DFT-HSE06 gives a neutral interstitial C atom in Cu2Ge2Ni3 (space group R-3m) (28-atom simulation cell, with respect to the elemental phases) (remark: doubtful: it includes the strain energy of another functional's geometry) a formation energy of 3.5 eV.